Computed values

EuIn4, (110) film, about 9 Å thick / hybrid DFT (HSE06) / work function: 3.6 eV